Calculated properties

PBEsol+D3 predicts that Al3PAsSb (P3m1) (at 8 GPa) (remark: without LO-TO splitting) has a highest Γ-point phonon frequency of 471 cm⁻¹. PBE+D3(BJ) predicts that Al2GaAs2Sb (Imm2) (remark: without LO-TO splitting) has a highest Γ-point phonon frequency of 353 cm⁻¹.